## TlSbF6 [C2/m]
LDA results
directional harmonic mean hole mass ⟨1/mh*⟩⁻¹: 2.043 m_0

## VCrB2 [Amm2]
optB88-vdW results
N(E) within ~0.4 eV of EF: 0.547 states/eV per atom

## Mg₂RhIn₃ [Pmma, orthorhombic], neutral magnesium antisite on the rhodium site (MgRh), 24 atoms per supercell
r2SCAN+D3(BJ)-ATM results
N(E) within ~0.4 eV of EF: 0.278 states/eV per atom

## CaCd3Zn2N2As2 [Pm]
r2SCAN results
volume per atom: 18 Å³ per atom

## TiS3 [P21/m], Lu substituting for Ti, 1 in 8
rVV10 results
energy of substitution: -0.2 eV

## Cr3Si-type Mo₃Pt, substitutional palladium on the platinum site (PdPt), substituted fraction x = 1/8
r2SCAN results
lattice parameter a: 4.983 Å
mean dopant-site bond length (CN = 12): 2.780 Å
volumetric strain based on volume per atom: -0.101 %

## NaAlP₂Se₆, substitutional arsenic on the phosphorus site (AsP) in a sheet, As doping level: 12.5%
r2SCAN+rVV10 results
ionization potential: 6.4 eV

## MgInSnBi [P4mm, tetragonal], (110) facet, 7.3 Å thick layer
LDA results
remark: doubtful: it includes the strain energy of another functional's geometry
surface energy: 0.5 J m⁻²

## Cs4RuO4 [I4/m]
MACE-MPA-0 (machine-learned potential) results
remark: not the ground state
bulk modulus K: 20 GPa

## Ru₃PtZn [C2/c, monoclinic]
PET-OMAD-S (machine-learned potential) results
elastic Debye temperature θD: 427.5 K

## 9R-BaRuO3 [R-3m], Pb substituting for Ru (site 2 of 2), 1 in 6
GAM results
N(E) within ~0.4 eV of EF: 0.667 states/eV per atom

## Sc₃FeSi₃ [C2/m, monoclinic], substitutional tantalum on the scandium site (TaSc) (10-fold site), substituted fraction x = 1/18
HISS results
N(E) within ~0.4 eV of EF: 0.352 states/eV per atom

## InAl₄AsSb₃P [Cm, monoclinic]
PBEsol results
volume per atom: 27 Å³ per atom

## BaSrTe₂ [P4/mmm, tetragonal], neutral vacant tellurium site (VTe) (next to 2 Ba and 4 Sr), 32 atoms per supercell
Hartree-Fock results
total spin magnetic moment of the cell: 0.000 μ_B
maximum local spin moment: 0.000 μ_B

## CoAlSi [P2₁/m, monoclinic], substitutional copper on the cobalt site (CuCo), substituted fraction x = 1/12
r2SCAN results
N(E) within ~0.4 eV of EF: 0.427 states/eV per atom

## La₂C₂O, thin (010)-oriented layer, thickness t ≈ 9 Å (ordered-cell indices), B substitution at the outermost C sites
PBEsol results
vacuum work function: 3.2 eV

## GeSb₂Se₄ [R3m, rhombohedral], neutral interstitial selenium (Seᵢ), 28 atoms per supercell
rev-vdW-DF2 results
largest atomic shift in the host crystal: 1.186 Å

## Mg₂IrAl₃ [P6₃/mmc, hexagonal], (101̄0) facet, 13.6 Å thick layer
MS-PBEl results
N(E) within ~0.2 eV of EF: 0.398 states/eV per atom

## MnRhPtAl [F4̄3m, cubic]
r2SCAN results
heat of formation: -0.9 eV/atom

## RbKAgP [Amm2, orthorhombic], neutral silver antisite on the rubidium site (AgRb), 32 atoms per supercell
r2SCAN results
calculated widest band gap in the vicinity of the Fermi level: 1.052 eV
calculated energy gap between occupied and unoccupied states: 1.052 eV

## Al₇P₂As₃Sb₂ [R3m, rhombohedral], substitutional carbon on the phosphorus site (CP) (site 2 of 2), substituted fraction x = 1/8
r2SCAN results
lattice parameter a: 4.031 Å
lattice constant c: 69.99 Å
mean dopant-site bond length (CN = 4): 2.060 Å
volumetric strain based on volume per atom: -2.046 %

## V₅MnRu₆ [Cmmm, orthorhombic], (010) facet, 6.3 Å thick layer
PBEsol results
remark: not the ground state
average nearest-neighbor distance ⟨dNN⟩: 2.511 Å
distance between the top and bottom atomic planes of the slab: 4.362 Å
smallest interatomic separation: 2.462 Å

## SrCrF6 [R-3m]
vdW-DF2 results
remark: doubtful: it includes the strain energy of another functional's geometry
heat of formation: -3.4 eV/atom

## Mg₃LaY₂Ir₃ [Amm2, orthorhombic], (010) facet, 12.5 Å thick layer
HSE12 results
calculated Eg: 0.0 eV